{"compound": "CuAu-I ordered InGaAs2", "space_group": "P-4m2, no. 115", "system": "pair made of a carbon-for-arsenic substitution and a carbon-for-arsenic substitution, ordered alloy, lowest-energy configuration for each charge state", "method": "DD-r2SCAN", "remark": "the pair may not be bound; not checked against measurements", "(+2/−2) thermodynamic transition level above the valence band edge [eV]": 0.40, "pressure coefficient of the energy separation from the VBM up to the (+2/-2) level [meV/GPa]": -78, "pressure derivative of the (+2/-2) level depth below the conduction-band minimum [meV/GPa]": 178}
{"compound": "Zn atom dissolved interstitially in amorphous La2Si2O7", "system": "mean over the most stable site of each cell", "method": "HSE06 on r2SCAN geometries", "remark": "not checked against measurements; a learned potential made the glass", "(+2/0) thermodynamic transition level above the valence band edge [eV]": 4.30}
{"compound": "monoclinic hafnium dioxide", "space_group": "P2_1/c, no. 14", "system": "pair made of a lutetium-for-hafnium substitution and a niobium-for-hafnium substitution, energetically preferred configuration in each charge state", "method": "DD-r2SCAN", "remark": "not checked against measurements", "(+1/0) thermodynamic transition level above the valence band edge [eV]": 0.77, "pressure coefficient of the energy separation from the VBM up to the (+1/0) level [meV/GPa]": 1, "pressure derivative of the (+1/0) level depth below the conduction-band minimum [meV/GPa]": 7}
{"compound": "rutile SnO2", "space_group": "P42/mnm", "system": "Ni on Sn's site, in its lowest form at each charge", "method": "DD-r2SCAN", "remark": "the spin is unsure; not checked against measurements", "(0/−1) thermodynamic transition level above the valence band edge [eV]": 1.54, "pressure coefficient of the energy separation from the VBM up to the (0/-1) level [meV/GPa]": 38, "pressure derivative of the (0/-1) level depth below the conduction-band minimum [meV/GPa]": 16}
{"compound": "alpha-aluminium oxide", "system": "interstitial tungsten atom, total magnetization (μB): 1 for q = -1, 0 for q = -2", "method": "DFT-HSE06", "remark": "one charge is never the lowest (negative U)", "(−1/−2) thermodynamic transition level above the valence band edge [eV]": 6.85, "(−1/−2) thermodynamic transition level below the conduction band edge [eV]": 1.26}
{"compound": "cubic strontium titanium oxide", "system": "arsenic-for-oxygen substitution", "method": "DD-RSH-CAM", "remark": "an unsure finite-size correction; this method missed its lab check", "(+7/+5) thermodynamic transition level above the valence band edge [eV]": 1.48, "(+7/+5) thermodynamic transition level below the conduction band edge [eV]": 2.79}
{"compound": "Rh atom dissolved interstitially in amorphous Si4O5N2", "system": "mean over the most stable site of each cell", "method": "r2SCAN+rVV10 on r2SCAN geometries", "remark": "not checked against measurements; a learned potential made the glass; inside a band", "(+3/+2) thermodynamic transition level above the valence band edge [eV]": -1.22}
{"compound": "InAl3P4", "space_group": "P-43m", "system": "Bi on P's site, an ordered alloy", "method": "DD-RSH-CAM", "remark": "spin-orbit coupling matters here, and is left out", "(+1/0) thermodynamic transition level above the valence band edge [eV]": 0.34, "(+1/0) thermodynamic transition level below the conduction band edge [eV]": 2.21}
{"compound": "rhombohedral PZT 50/50", "space_group": "R3m, no. 160", "system": "interstitial iron atom", "method": "DD-RSH-CAM", "remark": "a lower state may be missing; less sure for a partly filled d or f shell; a charge may not be stable; an unsure finite-size correction; this method missed its lab check", "(+6/+5) thermodynamic transition level above the valence band edge [eV]": 0.23, "(+6/+5) thermodynamic transition level below the conduction band edge [eV]": 4.18}
{"compound": "rhombohedral bismuth triselenide", "space_group": "R-3m, no. 166", "system": "interstitial platinum atom", "method": "r2SCAN+rVV10 with HSE06 band edges", "remark": "a lower state may be missing; spin-orbit coupling matters here, and is left out; less sure for a partly filled d or f shell; this method missed its lab check", "(+2/0) thermodynamic transition level above the valence band edge [eV]": 0.34, "(+2/0) thermodynamic transition level below the conduction band edge [eV]": 0.47}
{"compound": "Dy2O3", "space_group": "Ia-3", "system": "Rh on Dy's site, on the 8a site with 6 O neighbours at a mean 2.28 Å", "method": "DD-RSH-CAM", "remark": "less sure for a partly filled d or f shell; the host's gap may be too wide", "(+2/+1) thermodynamic transition level above the valence band edge [eV]": 1.46, "(+2/+1) thermodynamic transition level below the conduction band edge [eV]": 5.26, "(+1/0) thermodynamic transition level above the valence band edge [eV]": 2.52, "(+1/0) thermodynamic transition level below the conduction band edge [eV]": 4.21, "(0/−1) thermodynamic transition level above the valence band edge [eV]": 4.64, "(0/−1) thermodynamic transition level below the conduction band edge [eV]": 2.09}
{"compound": "wurtzite aluminum nitride", "system": "pair made of a titanium-for-aluminum substitution and a zinc-for-aluminum substitution, energetically preferred configuration in each charge state", "method": "DD-r2SCAN", "remark": "not checked against measurements", "(+1/0) thermodynamic transition level above the valence band edge [eV]": 0.87, "pressure coefficient of the energy separation from the VBM up to the (+1/0) level [meV/GPa]": -4, "pressure derivative of the (+1/0) level depth below the conduction-band minimum [meV/GPa]": 48}
{"compound": "4H-silicon carbide", "space_group": "P6_3mc, no. 186", "system": "pair made of a phosphorus-for-silicon substitution and a carbon self-interstitial, energetically preferred configuration in each charge state", "method": "DFT-r2SCAN", "remark": "the spin is unsure; not checked against measurements", "(+1/0) thermodynamic transition level above the valence band edge [eV]": 1.20, "pressure coefficient of the energy separation from the VBM up to the (+1/0) level [meV/GPa]": -6, "pressure derivative of the (+1/0) level depth below the conduction-band minimum [meV/GPa]": 8}
{"compound": "wurtzite beryllia", "space_group": "P6_3mc, no. 186", "system": "fluorine-for-oxygen substitution, total magnetization (μB): 0 for q = -1, 1 for q = -2", "method": "DFT-r2SCAN", "remark": "one charge is never the lowest (negative U); one charge would lose its carrier to a band; this method missed its lab check", "(−1/−2) thermodynamic transition level above the valence band edge [eV]": 8.58, "(−1/−2) thermodynamic transition level below the conduction band edge [eV]": -0.02}
{"compound": "ScAl7N8", "space_group": "Cm", "system": "Bi on Al's site, an ordered alloy, on the 2a site with 4 N neighbours at a mean 1.91 Å", "method": "DD-RSH-CAM", "remark": "spin-orbit coupling matters here, and is left out; a charge may not be stable", "(0/−1) thermodynamic transition level above the valence band edge [eV]": 4.80, "(0/−1) thermodynamic transition level below the conduction band edge [eV]": 1.21, "(−1/−2) thermodynamic transition level above the valence band edge [eV]": 4.98, "(−1/−2) thermodynamic transition level below the conduction band edge [eV]": 1.03, "(−2/−4) thermodynamic transition level above the valence band edge [eV]": 5.96, "(−2/−4) thermodynamic transition level below the conduction band edge [eV]": 0.05}
{"compound": "an adatom of Ni on free-standing monolayer GaTe", "method": "dielectric-dependent range-separated hybrid r2SCAN", "remark": "the same atoms are lower as another defect; such values missed their lab check", "(+1/0) thermodynamic transition level above the valence band edge [eV]": 0.87, "(+1/0) thermodynamic transition level below the conduction band edge [eV]": 1.97, "Fermi-level position of the +1/0 charge-state transition, with the vacuum level as zero [eV]": -5.22, "(0/−1) thermodynamic transition level above the valence band edge [eV]": 2.66, "(0/−1) thermodynamic transition level below the conduction band edge [eV]": 0.17, "Fermi-level position of the 0/-1 charge-state transition, with the vacuum level as zero [eV]": -3.43}
{"compound": "sphalerite zinc(II) selenide", "system": "platinum-for-zinc substitution", "method": "r2SCAN with HSE06 band edges", "remark": "spin-orbit coupling matters here, and is left out; less sure for a partly filled d or f shell; the host's gap may be too narrow", "(+1/0) thermodynamic transition level above the valence band edge [eV]": 0.66, "(+1/0) thermodynamic transition level below the conduction band edge [eV]": 1.76, "(0/−1) thermodynamic transition level above the valence band edge [eV]": 1.70, "(0/−1) thermodynamic transition level below the conduction band edge [eV]": 0.72}
{"compound": "monoclinic Al7 In1 N8", "space_group": "Cm, no. 8", "system": "sodium-for-indium substitution, chemically ordered alloy", "method": "DFT-HSE06", "remark": "a charge may not be stable; the host's gap may be too narrow", "(+1/0) thermodynamic transition level above the valence band edge [eV]": 0.88, "(+1/0) thermodynamic transition level below the conduction band edge [eV]": 3.66}
{"compound": "zincblende gallium(III) arsenide", "system": "iron-for-gallium substitution, energetically preferred configuration in each charge state", "method": "DFT-r2SCAN", "(0/−1) thermodynamic transition level above the valence band edge [eV]": 0.49, "pressure coefficient of the energy separation from the VBM up to the (0/-1) level [meV/GPa]": -2, "pressure derivative of the (0/-1) level depth below the conduction-band minimum [meV/GPa]": 113, "expt.": "GaAs (F-43m): defect level above the valence band 0.52 eV (for Fe, deep acceptor, Ga site)"}
{"compound": "alpha-quartz silicon dioxide", "system": "pair made of a zirconium-for-silicon substitution and an interstitial hydrogen atom, energetically preferred configuration in each charge state", "method": "DD-r2SCAN", "remark": "not checked against measurements", "(+1/−1) thermodynamic transition level above the valence band edge [eV]": 6.66, "pressure coefficient of the energy separation from the VBM up to the (+1/-1) level [meV/GPa]": 41, "pressure derivative of the (+1/-1) level depth below the conduction-band minimum [meV/GPa]": 88}
{"compound": "InAl3As4", "space_group": "P-43m", "system": "P on Al's site, an ordered alloy", "method": "r2SCAN with HSE06 band edges", "(+2/+1) thermodynamic transition level above the valence band edge [eV]": 0.73, "(+2/+1) thermodynamic transition level below the conduction band edge [eV]": 1.42, "(+1/0) thermodynamic transition level above the valence band edge [eV]": 1.11, "(+1/0) thermodynamic transition level below the conduction band edge [eV]": 1.04, "(0/−1) thermodynamic transition level above the valence band edge [eV]": 1.73, "(0/−1) thermodynamic transition level below the conduction band edge [eV]": 0.42}
{"compound": "beta-Ga2O3", "space_group": "C2/m", "system": "Ca on Ga's site next to a vacancy of Ga, on the Ga site with 4 O neighbours at a mean 1.84 Å and the Ga site with 4 O neighbours at a mean 1.84 Å, net spin 3 μB at charge +3 and 4 μB at charge +2", "method": "DFT-r2SCAN", "remark": "it has rearranged away from the named sites; the same atoms are lower as another defect; the spin is unsure; one charge is never the lowest (negative U); one charge would lose its carrier to a band; this method missed its lab check", "(+3/+2) thermodynamic transition level above the valence band edge [eV]": -0.55, "(+3/+2) thermodynamic transition level below the conduction band edge [eV]": 3.57}
{"compound": "diamond cubic silicon", "space_group": "Fd-3m, no. 227", "system": "pair made of selenium at a substitutional site and tellurium at a substitutional site, total magnetization (μB): 0 for q = +2, 1 for q = +1", "method": "DFT-HSE06", "(+2/+1) thermodynamic transition level above the valence band edge [eV]": 0.77, "(+2/+1) thermodynamic transition level below the conduction band edge [eV]": 0.37}
{"compound": "cubic magnesia", "space_group": "Fm-3m, no. 225", "system": "oxygen self-interstitial, total magnetization (μB): 1 for q = -1, 0 for q = -2", "method": "HISS", "remark": "one charge is never the lowest (negative U); this method missed its lab check", "(−1/−2) thermodynamic transition level above the valence band edge [eV]": 5.29, "(−1/−2) thermodynamic transition level below the conduction band edge [eV]": 2.52}
{"compound": "1T-HfS2", "space_group": "P-3m1", "system": "Cu on Hf's site", "method": "DFT-HSE06", "remark": "less sure for a partly filled d or f shell; a lower state may be missing; this method missed its lab check", "(−1/−2) thermodynamic transition level above the valence band edge [eV]": 0.80, "(−1/−2) thermodynamic transition level below the conduction band edge [eV]": 1.06}
{"compound": "HZO", "space_group": "Pc, no. 7", "system": "silicon-for-hafnium substitution, total magnetization (μB): 1 for q = -1, 0 for q = -2", "method": "DFT-HSE06", "(−1/−2) thermodynamic transition level above the valence band edge [eV]": 4.96, "(−1/−2) thermodynamic transition level below the conduction band edge [eV]": 0.66}
{"compound": "cubic Al8 As7 Sb1", "space_group": "F-43m, no. 216", "system": "palladium-for-aluminum substitution, ordered alloy, 16e site, 3 As + 1 Sb neighbours at a mean 2.49 Å", "method": "r2SCAN with HSE06 band edges", "remark": "less sure for a partly filled d or f shell; a lower state may be missing", "(+1/0) thermodynamic transition level above the valence band edge [eV]": 0.36, "(+1/0) thermodynamic transition level below the conduction band edge [eV]": 1.29, "(0/−1) thermodynamic transition level above the valence band edge [eV]": 1.04, "(0/−1) thermodynamic transition level below the conduction band edge [eV]": 0.61}
{"compound": "cubic Al3 Ga1 P4", "space_group": "P-43m, no. 215", "system": "tantalum-for-gallium substitution, chemically ordered alloy", "method": "r2SCAN with HSE06 band edges", "remark": "spin-orbit coupling matters here, and is left out; less sure for a partly filled d or f shell", "(+2/+1) thermodynamic transition level above the valence band edge [eV]": 0.69, "(+2/+1) thermodynamic transition level below the conduction band edge [eV]": 1.61, "(+1/0) thermodynamic transition level above the valence band edge [eV]": 1.27, "(+1/0) thermodynamic transition level below the conduction band edge [eV]": 1.03}
{"compound": "sphalerite (zinc(II) sulfide)", "system": "phosphorus-for-sulfur substitution, total magnetization (μB): 1 for q = 0, 0 for q = -1", "method": "DFT-r2SCAN", "remark": "this method missed its lab check", "(0/−1) thermodynamic transition level above the valence band edge [eV]": 0.46, "(0/−1) thermodynamic transition level below the conduction band edge [eV]": 2.25, "expt.": "ZnS (phase not stated): defect level above the valence band 550 meV (for P, acceptor)"}
{"compound": "cubic Cd1 Mg3 Te4", "space_group": "P-43m, no. 215", "system": "beryllium-for-cadmium substitution, chemically ordered alloy", "method": "DD-RSH-CAM", "remark": "spin-orbit coupling matters here, and is left out; a charge may not be stable", "(+2/0) thermodynamic transition level above the valence band edge [eV]": 0.13, "(+2/0) thermodynamic transition level below the conduction band edge [eV]": 3.22}
{"compound": "single-atom Ni adsorbate on free-standing puckered SnS monolayer", "method": "dielectric-dependent range-separated hybrid r2SCAN", "remark": "the same atoms are lower as another defect; an unsure charge correction; a charge is only barely stable; such values missed their lab check", "(−1/−2) thermodynamic transition level above the valence band edge [eV]": 2.48, "(−1/−2) thermodynamic transition level below the conduction band edge [eV]": 0.60, "Fermi-level position of the -1/-2 charge-state transition, with the vacuum level as zero [eV]": -3.19}
{"compound": "Zr adatom on free-standing monolayer 2H-MoTe2", "method": "rev-vdW-DF2", "remark": "the same atoms are lower as another defect; such values missed their lab check", "(+2/+1) thermodynamic transition level above the valence band edge [eV]": -0.13, "(+2/+1) thermodynamic transition level below the conduction band edge [eV]": 1.24, "Fermi-level position of the +2/+1 charge-state transition, with the vacuum level as zero [eV]": -5.21, "(+1/0) thermodynamic transition level above the valence band edge [eV]": 0.74, "(+1/0) thermodynamic transition level below the conduction band edge [eV]": 0.37, "Fermi-level position of the +1/0 charge-state transition, with the vacuum level as zero [eV]": -4.34}